Computed values

Crystal; Case; Method; Remark; Harmonic normal-mode frequency [cm-1]; Harmonic freq. (deuterated, H → D) [cm-1]
amorphous SiO2 surface with 4.1 OH groups per nm²; "band of the rock of CH3 bonded to Si (mixed with the antisymmetric Si-C stretch of CH3 bonded to Si; the 3rd highest in wavenumber of 3 such; one mode per cell) at the reacting site after the step O-H* + SiMe3(NEt2) → O-SiMe2(NEt2)* + CH4, A_cell = 1.5 nm²"; r2SCAN+rVV10; "such values missed their lab check in r2SCAN+rVV10; one small patch, and a learned potential made the glass; the product may have lower forms"; 684; 548